Computed values

| crystal | symmetry | case | theory | remark | result |
|---|---|---|---|---|---|
| Si(111), with one H on each top Si atom | - | etch step Cl2(g) → Cl (on a further Si) + Cl (on a further Si), with the surface's Si-Si and Si-Si parted, and Si-H formed (the first reaction of Cl2 near the Si-Si back bond of (*Si)2SiCl2; once the site has reacted with 1 HCl), 1.15 nm² cell | r²SCAN+rVV10 | - | zero-point correction to the activation barrier (from the adsorbed state) -0.04 eV; zero-point correction to the transition-state energy (relative to the separated reactants) -0.03 eV; zero-point correction to the adsorption energy before reaction 0.01 eV; zero-point correction to the reaction energy (from the separated reactants to the product) 0.01 eV |
| the aqueous cleavage of the Si-N bond of Si(NHSiH3)(NH2)2-NHSiH3 (a cluster model of silicon nitride) by water (helped by NH3) | - | 3 further explicit waters, etchant at 1 mol/L, associative path | PBE0-D3(BJ)/SMD//B3LYP-D4 | this method missed its lab check | Gibbs energy of the reactant complex relative to the separated reactants (25 °C) 16.8 kJ/mol; Gibbs energy of the first transition state relative to the separated reactants (Si-O forms and H transfer, 25 °C) 59.6 kJ/mol; Gibbs energy of the first intermediate relative to the separated reactants (adduct, 25 °C) 58.5 kJ/mol; Gibbs energy of the second intermediate relative to the separated reactants (adduct, 25 °C) 2.3 kJ/mol; Gibbs energy of the third transition state relative to the separated reactants (2 H transfers, 25 °C) 43.3 kJ/mol; Gibbs energy of the third intermediate relative to the separated reactants (adduct, 25 °C) 29.7 kJ/mol |
| aluminum | Fm-3m, #225 | substitutional Nb (Al site) at the 1/2⟨110⟩ dislocation of 60° character, Burgers vector b = 1/2⟨110⟩, ξ = ⟨110⟩, glide on (111), linear defect density of 1 per 8.5 Å | DFT (PBEsol) | the same calculation in r2SCAN missed its lab check; only the best place tried, as it's hardly bound or is repelled | binding energy to the dislocation (positive if they attract) -0.02 eV |
| monoclinic gallium(III) oxide | - | Si(i) center, 1E20 defects/cm3, charge +4 each, free-carrier scattering off, lattice constants b < c < a | r²SCAN + T-matrix and Boltzmann transport | this method missed its lab check on dopants that give free carriers; the defect's scattering is probably a little low; rough, as a distortion around the defect is nearly unstable | lattice thermal conductivity at 300 K (along a) 7.51 W/(m K); lattice thermal conductivity at 300 K (along b) 10.8 W/(m K); lattice thermal conductivity at 300 K (perpendicular to a and b) 9.86 W/(m K) |
| [TiO(H3SiO4)2(OH)2]²⁻ dissolved in water | - | distorted square pyramidal, singlet, ligand bound by 2 O, protonated at O ×6; ligand, in any protonation state: silicate | ωB97M-V/SMD//B3LYP-D4 with no outer waters | - | HOMO energy -9.876 eV; LUMO energy (may be a diffuse state) 0.629 eV; continuum solvation energy -801.7 kJ/mol; dipole moment (about the center of mass) 7.93 D |
| O vacancy filled by one H in amorphous In-Ga-Sn oxide, In:Ga:Sn atomic ratio 1:1:1 | - | - | HSE06 hybrid DFT | a learned potential made the glass; not checked against measurements; in r2SCAN it would probably ionise first at some sites | standard deviation over sites of the lowest single-hop barrier (charge +1, from H on metal to a hydroxyl) 0.52 eV |
| the reaction Rh(C2H4)2(acac)* → Rh(C2H4)(acac)* + C2H4* on Rh(111) precovered with 10.2 Si per nm² | - | 1.57 nm² cell, acac: acetylacetonate | harmonic transition-state theory on rev-vdW-DF2 | this method missed its lab check on clean surfaces' barriers; no saddle was found on the path; may be too fast, as any rise to the separated fragments isn't counted; further bonds break past the saddle | log10 of the reaction probability per collision from the gas (300 °C) 0.0 |
| bilayer of PtSSe (S-Pt-Se from the bottom) on GaS in AbbA AbC stacking | - | stacking listed bottom to top, anions in uppercase, layers strained to a common in-plane lattice constant | r²SCAN+rVV10 | not checked against measurements | energy relative to AbbA BcA stacking 81.78 meV per unit cell; interlayer spacing between the facing atomic planes 3.769 Å; electrostatic potential step (vacuum above minus below) 671.3 mV |
| elementary step NiCl2* + Si* → NiCl* + SiCl* on Ni(111) | - | - | harmonic transition-state theory on RPBE//rev-vdW-DF2 | the saddle is only one stage's, and another may be higher; DFT didn't follow the whole path | log10 of the backward rate constant in s⁻¹ (300 °C, per site at unit coverages) 9.6 |
| V-substituted SiGe (F-43m, Ge-site dopant fraction 6.25%, dopant concentration 1.5×10²¹ cm⁻³) | - | ordered alloy phase, periodic dopants in the neutral charge state, lattice vectors of the r2SCAN-relaxed undoped host | r2SCAN meta-GGA | not checked against measurements | change from spin-orbit coupling in the Fermi level's depth in the band (undoped host with as many holes in rigid bands) 0.056 eV |
| a-SiO2 at a surface coverage of 4.1 OH/nm² | - | reaction O-H* + O-GeMe3* → (O)2GeMe2* + CH4 (later ligand exchange; following O-H* + GeMe4 → O-GeMe3* + CH4; the grafted Ge is bonded to one O of the surface), calculated in a cell of 1.45 square nanometers | HSE06-D3(BJ)//r²SCAN+rVV10 | not checked against measurements; one patch of a glass that a learned potential made | reaction energy (to the separated products) -0.12 eV; reaction energy (to the adsorbed products, before desorption) -0.25 eV; desorption energy of the gaseous product 0.13 eV |
| monoclinic hafnia | P2_1/c, #14 | Lu(Hf)–Ta(Hf) center, charge -1, spin 1/2, about C1 symmetry, nucleus: Hf with 7 O at 2.01 to 2.27 Å, 3.39 Å from the atom with the most spin | DD-PBE0 on HSE06 geometries | hardly checked against measurements for such a metal; the isotropic part lacks core polarization | isotropic ¹⁷⁷Hf hyperfine coupling a 4.64 MHz; axial ¹⁷⁷Hf hyperfine coupling b (A∥ = a + 2b) 0.60 MHz |
| rutile titania | P4_2/mnm, #136 | Mn(Ti) center, total magnetic moment 4 μB for q = -1 and 5 μB for q = -2 | r2SCAN meta-GGA | depends on the cell's size; such values missed their lab check | relaxation energy (charge -1, from the geometry of charge -2) 0.94 eV; Huang Rhys factor (charge -1, from the geometry of charge -2) 18; effective phonon energy (charge -1, along the -1/-2 configuration coordinate) 44 meV; effective phonon energy (charge -2, along the -1/-2 configuration coordinate) 39 meV |
| interstitial H near the HfO2/In-terminated InP(001) interface | - | 6.2 Å into the InP from interface 2, the lower cation-terminated (001) face of InP against HfO2, bonded to 1 P at charge +1, bonded to 1 In at charge -1 | HSE06 hybrid DFT | one site in one model; its depth differs with its charge; this method missed its lab check; includes rebonding | mass-weighted displacement ΔQ between the charge states (+1/-1) 12.7 amu^½ Å |
| solid Ga2(tBu)4(CH5N2)2 (CH5N2 has SMILES C[N-]N) | - | P21/c molecular crystal, 2 f.u. per primitive unit cell, hypothetical packing using the Al analogue as template, disorder reduced to one ordered configuration | r²SCAN-D4//rev-vdW-DF2 | the same calculation in rev-vdW-DF2 missed its lab check on differences between like compounds; melting and decomposition are ignored; this method overstates metal-organics' vapor pressures, on average over tenfold | log10 of the vapor pressure in Pa (25 °C) -3.0; log10 of the vapor pressure in Pa (125 °C) 2.1; log10 of the vapor pressure in Pa (175 °C) 3.7; log10 of the vapor pressure in Pa (225 °C) 5.0; sublimation temperature at a vapor pressure of 1 Torr 400 K |
| a-InGaZnO (In:Ga:Zn = 3:2:1) | - | In atom (bonded to 5 O; 3.59 Å from the defect) at interstitial H (charge -1; as a hydroxyl; nearest metals Ga at 2.3 Å, In at 2.3 Å, In at 2.6 Å, In at 2.9 Å and Ga at 2.9 Å) | HSE06 on r²SCAN geometries | such values missed their lab check, which had only other elements; a learned potential made the glass; it may ionize in a larger cell; metals trap two of the electrons, and in HSE06 such forms are almost never as stable as charge +1 | quadrupole coupling C_Q of ¹¹⁵In 164 MHz |
| the reactant complex of the gas-phase silylation ScCp2Cl + Si2H6 → Sc(SiH3)Cp2 + SiH3Cl | - | singlet | ωB97X-D3(BJ) | - | Si-Cl distance (bond that the reaction forms) 3.28 Å; Si-Cl Mayer bond order (bond that the reaction forms) 0.05 |
| aluminum arsenide | - | Va(As) center, total magnetic moment 1 μB for q = 0 and 0 μB for q = -1 | r2SCAN meta-GGA | one charge is never the lowest (negative U); such values missed their lab check | relaxation energy (charge 0, from the geometry of charge -1) 0.47 eV; Huang Rhys factor (charge 0, from the geometry of charge -1) 29; effective phonon energy (charge 0, along the 0/-1 configuration coordinate) 15 meV; relaxation energy (charge -1, from the geometry of charge 0) 0.56 eV; Huang Rhys factor (charge -1, from the geometry of charge 0) 26; effective phonon energy (charge -1, along the 0/-1 configuration coordinate) 21 meV |
| H2O* + O* → 2 OH* reaction on iridium (111) predosed to 9.7 O per nm² | - | 1.03 nm² of surface per periodic cell | optB88-vdW//rev-vdW-DF2 | the same calculation in rev-vdW-DF2 missed its lab check on clean surfaces' barriers; the layer rearranges into a higher form than its reference, and a lower one may exist; the search may have missed a lower arrangement of the layer | activation barrier from the separately adsorbed reactants 0.18 eV; reverse activation barrier from the separately adsorbed products 0.10 eV; energy of the transition state less that on the clean surface, both relative to the gas 1.30 eV |
| reaction MoH2Cp2* → MoH2(Cp)* + (Cp)* on Mo(110) precovered with 1.7 (Cp) per nm² | - | 1.75 nm² of surface per periodic cell | rev-vdW-DF2 | this method missed its lab check on clean surfaces' barriers | energy of the transition state relative to the gas-phase reactant -3.86 eV |
| Si vacancy with added H near the interface of nitrided SiO2 on 4H-SiC(11-20) | - | interface 1, depth 2.2 Å on the 4H-SiC side | r2SCAN meta-GGA | one site in one model; one charge is only metastable; the passivant doesn't stay bonded at the defect; the defect moves or rebonds away from this site; includes a wider rearrangement of the stack; its depth differs with its charge; a broken-symmetry spin state; the same calculation in HSE06 missed its lab check | transition level above valence band of 4H-SiC (+1/0) -0.09 eV |
| the reaction Co(Me-amd)* + H* → Co* + HMe-amd* on Co/Si-terminated CoSi2(110) | - | HMe-amd: N,N'-dimethylacetamidine, Me-amd: N,N'-dimethylacetamidinate | RPBE//rev-vdW-DF2 | this method puts whole depositions too far uphill | reaction energy (each species adsorbed separately) -0.23 eV |
| F-for-O substitution in amorphous Ga-Zn oxide with 5 Ga to every 1 Zn | - | on a threefold-coordinated O site with Ga neighbors at 1.87, 1.93 and 1.95 Å in the pristine host | HSE06 (relaxed in HSE06) | a learned potential made the glass; not checked against measurements; one site in one model; includes a lasting rearrangement of the glass | Fermi level, counted upwards from the conduction band minimum, at which the ion takes two electrons and parts into a neutral O vacancy and a distant ion (charge +1) 0.13 eV |
| antipolar orthorhombic (Pbca) HfO2 with N on 1.56% of the anion sites and H on 1.56% of the anion sites | - | stress-free, Hf32O62NH cell | DFT (PBEsol) | not checked against measurements | shortest edge of the pseudocubic cell 4.991 Å; middle edge of the pseudocubic cell 5.053 Å; longest edge of the pseudocubic cell 5.215 Å |
| (0001) surface of AlN with three fluorine atoms for every four outermost aluminum atoms | - | surface F atom (bonded to Al; level with the adsorbate-free surface's top heavy atom; one of 3 alike) beside intact adsorbed MeOH, coverage = 1.00/nm2 | HSE06 ΔSCF on r²SCAN+rVV10 geometries | its lab check passed, but had no case like this; the slab has an unscreened polarization field; the slab's own field lowers the top's lines by roughly 0.55 eV against the substrate's; a bond of the surface opens | core-level F 1s binding energy (from the vacuum level of the adsorbate-free surface, calibrated to one measured line) 690.54 eV |
| the gas-phase ligand exchange Ni(CH2CHCH2)Cp + SiF4 → NiCpF + SiF3CH2CHCH2 | - | - | r²SCAN-D4//ωB97X-D3(BJ) | not checked against measurements | reaction enthalpy at 298 K 160.3 kJ/mol |
| rhombohedral bismuth(III) telluride | - | Re(Bi) center | DD-RSH-CAM | this method missed its lab check | highest stable charge 1 e; lowest stable charge 0.00 e |
| Se-site-doped 2H-WSe2 (P63/mmc) with an atomic ratio F/(Se + F) of 2.08% (6.7×10²⁰ cm⁻³) | - | bulk layered, fixed cell of the undoped crystal (r2SCAN+rVV10), periodic neutral dopants, mirror-only m site, SOC excluded | TASK on r²SCAN+rVV10 geometries | not checked against measurements; another form is close in energy, and other methods may prefer it | calculated mean energy of the majority-spin impurity band in the gap (above the valence band edge) 0.37 eV; calculated bottom of the majority-spin impurity band in the gap (above the valence band edge) 0.34 eV; calculated top of the majority-spin impurity band in the gap (above the valence band edge) 0.39 eV; filling of the majority-spin impurity band in the gap 100 %; share on F of the majority-spin impurity band in the gap 6 %; share on F's neighbors of the majority-spin impurity band in the gap 63 % |
| β-silicon nitride | P6_3/m, #176 | B(Si)–Hf(Si) center, most stable geometry for each charge state | r2SCAN meta-GGA | not checked against measurements | relaxation volume (charge -1, Fermi level at the valence band top) 5.0 Å³; relaxation volume (charge -1, Fermi level at the conduction band bottom) 2.7 Å³; slope of the formation energy with tensile biaxial strain in the (001) plane (charge -1, Fermi level at the valence band top) -83 meV/%; slope of the formation energy with tensile strain under uniaxial stress along [100] (charge -1, Fermi level at the valence band top, minimum over orientations) -107 meV/%; slope of the formation energy with tensile strain under uniaxial stress along [100] (charge -1, Fermi level at the valence band top, maximum over orientations) 24 meV/% |
| reaction of HfF4 with Si2Cl6 to form Hf(SiCl3)F3 and SiCl3F in the gas phase | - | - | CCSD(T)//ωB97X-D3(BJ) | not checked against measurements; an atom bridges the metal and another atom in the product | reaction enthalpy at 298 K 70.8 kJ/mol |
| reaction of Al(N(CH3)2)3* with NiCl2* to form Al(N(CH3)2)3Cl* and NiCl* on Al-terminated Ni2Al3(10-11) | - | - | harmonic transition-state theory on rev-vdW-DF2 | this method missed its lab check on barriers | log10 of the forward rate constant in s⁻¹ (200 °C, per site at unit coverages) -1.0; log10 of the forward rate constant in s⁻¹ (300 °C, per site at unit coverages) 1.2; log10 of the forward rate constant in s⁻¹ (400 °C, per site at unit coverages) 2.7; log10 of the backward rate constant in s⁻¹ (300 °C, per site at unit coverages) 5.1 |
| CH3NC(CH2)N adsorbed on Al-terminated NiAl(100) | - | - | RPBE//rev-vdW-DF2 | the same calculation in rev-vdW-DF2 missed its lab check | formation energy (against CH4(g), NH3(g) and H2(g)) 2.57 eV |